[r²SCAN+U+rVV10] RbCo2SbBr8 (space group R-3): DOS effective mass m_d* of the conduction band = 12 m0, conduction band effective density of states N_c at 300 K = 1.1e+21 per cm³, energy of the next same-spin conduction band above the lowest conduction band = 0.17 eV, valence-band hole effective mass = 6.8 m0, hole DOS mass m_dh = 11 m0, effective valence band density of states (300 K) = 9.6e+20 per cm³
[r²SCAN+rVV10] NaLi₂CeBi₂ (space group No. 164): closest Li–Bi contact distance = 2.86 Å, closest Na–Li contact distance = 3.01 Å, closest Ce–Bi contact distance = 3.34 Å
[r2SCAN] MnPd₁₂Cu₃ (space group No. 123): shear elastic modulus = 52.8 GPa, Young's modulus = 144 GPa, Poisson ratio = 0.36, crystal density = 11 g cm⁻³, bulk modulus under hydrostatic loading = 175 GPa, elastic anisotropy (universal index) = 1.2
[r2SCAN] La₂Ir₄GeP₃ (space group No. 115): second-order elastic constant C11 = 250 GPa, second-order elastic constant C12 = 149 GPa, second-order elastic constant C13 = 139 GPa, second-order elastic constant C33 = 291 GPa, second-order elastic constant C44 = 94.0 GPa, second-order elastic constant C66 = 79.0 GPa
[r2SCAN] ThCd₂Pb (space group No. 123): plasma energy = 5.09 eV, root mean square (RMS) electron velocity on the Fermi surface = 7.21 ×10⁵ m/s, ρλ = 14.5 ×10⁻¹⁶ Ω m², lowest plasma frequency ω_p = 4.99 eV, largest principal plasma frequency = 5.13 eV, ρλ product along the best axis = 13.8 ×10⁻¹⁶ Ω m²
[r2SCAN] Y₃Mg₃PdAg₂ (space group No. 189): imaginary part of the interband dielectric function at 3 eV = 7.3, imaginary part of the interband dielectric function at 5 eV = 5.4
[r2SCAN] SrNi₂Ir (space group No. 166): Fermi-level density of states g(E_F) in the presence of SOC = 1.06 per eV per atom
[r2SCAN] Fe5Zn3 (space group Cmmm): imaginary part of the interband dielectric function at 3 eV = 11, imaginary part of the interband dielectric function at 5 eV = 6.2
[r²SCAN+rVV10] Cs₃La₂YTe₆ (space group No. 12): DOS effective mass m_d* of the conduction band = 1.3 m0, conduction band effective density of states N_c at 300 K = 3.8e+19 per cm³, CB1–CB2 separation = 0.24 eV, valence-band hole effective mass = 0.75 m0, hole DOS mass m_dh = 1.4 m0, effective valence band density of states (300 K) = 4e+19 per cm³
[r2SCAN] La₂Pd₃SnGe₄ (space group No. 115): unscreened Drude plasma frequency ħω_p = 3.90 eV, lowest bare plasma energy over all polarisations = 1.82 eV, lowest plasmon energy ħω_pl = 13.42 eV, opaque-surface solar absorptance α_sol = 43 %, visible light transmittance of a 10 nm film = 24 %, hyperbolic window width = 0.00 eV
[r2SCAN] Ba₂RhPdGe (space group No. 129): worst-axis ρ_0λ = 131 ×10⁻¹⁶ Ω m²
[r2SCAN] MnPt8Cu2 (space group C2/m): Mn 3d PDOS per atom integrated over occupied states = 5.5, band center ε_3d − E_F of occupied Mn states = -2.91 eV, Pt 5d PDOS per atom integrated over occupied states = 9.0, band center ε_5d − E_F of occupied Pt states = -3.39 eV, Cu 3d PDOS per atom integrated over occupied states = 9.7, band center ε_3d − E_F of occupied Cu states = -2.34 eV
[r2SCAN] Sc₃CoGe₂ (space group No. 62): closest Co–Ge contact distance = 2.41 Å, closest Sc–Co contact distance = 2.61 Å
[r²SCAN+rVV10] InGeF₃ (space group No. 4): theoretical energy gap = 2.02 eV
[r2SCAN] MgPdAg₁₄ (space group No. 38): density of states at the Fermi level = 0.21 per eV per atom
[r2SCAN] Ni₈In₂P (space group No. 123): N_3d(E_F) of Ni in states/(eV·Ni atom) = 0.62, N_5s(E_F) of In in states/(eV·In atom) = 0.081, N_5p(E_F) of In in states/(eV·In atom) = 0.088, N_3p(E_F) of P in states/(eV·P atom) = 0.14
[r2SCAN] NbMo₈ (space group No. 139): N_4d(E_F) of Nb in states/(eV·Nb atom) = 0.33, N_4d(E_F) of Mo in states/(eV·Mo atom) = 0.39
[r2SCAN] Pd₃Cu₂Au₄ (space group No. 12): imaginary part of the interband dielectric function at 3 eV = 10, imaginary part of the interband dielectric function at 5 eV = 5.1
[r2SCAN] FeNiGaAl (space group No. 47): density of states at the Fermi level = 0.31 per eV per atom
[r2SCAN] YAg₇Zn₅ (space group No. 44): ΔE_f = -0.16 eV atom⁻¹
[r2SCAN] SrPd₈Zn₄ (space group No. 139): mean Bader atomic volume of strontium = 16.6 Å^3, mean Bader atomic volume of palladium = 17.7 Å^3, mean Bader atomic volume of zinc = 11.9 Å^3
[r²SCAN+rVV10] TlLuGeTe₃ (space group No. 11): theoretical smallest direct gap including spin–orbit coupling (SOC) = 0.73 eV
[r²SCAN+U] CsCuCrF₆ (space group No. 74): closest Cu–F contact distance = 1.89 Å, closest Cr–F contact distance = 1.90 Å, closest Cs–F contact distance = 3.08 Å
[HSE06] C₅H₇N₂O₃PZn (space group No. 14): theoretical energy gap = 4.03 eV